Computed values

## rhombohedral Ge1 Sb2 Se1 Te3 (R3m, rhombohedral), under uniaxial strain of -2.25% in the [11-20] direction
optB88-vdW results
volume: 31 Å³ per atom

## rhombohedral Hg1 Pb1 S2 (R3m, rhombohedral), at a pressure of 3 GPa
DFT-LDA results
volume: 21 Å³ per atom

## ScBi2AlO6 (R3)
LAK results
remark: doubtful
hole mass (harmonic mean over directions): 2.042 m_e

## rhombohedral Al2 Ba1 O6 Zr1 (R32, rhombohedral), at a pressure of 4.5 GPa
DFT (PBEsol) results
volume: 11 Å³ per atom